Computed values

Within DFT (r2SCAN), one W atom dissolved in the fluorosilicate dielectric (SiOF) with 7% F (charge +3, mean over cells' lowest sites) (remark: this method missed its lab check; the glass is a bond-switching model) is found to have a nearest-neighbour distance from W of 2.10 Å.

W solute substituting for Al at the 60° dislocation with Burgers vector 1/2⟨110⟩ in Al (Fm-3m) (Burgers vector 1/2⟨110⟩, line along ⟨110⟩, glide plane (111), one defect per 8.5 Å of line) was studied in DFT (PBEsol), where its shortest bond length of W at the dislocation core equals 2.67 Å, its q_Löwdin(W) at the dislocation core equals 0.05 e, its core-centre distance of the minimum-energy site equals 1.0 Å and its ΔV/V (Voronoi) of its most favorable site in the clean core equals -1.8 %.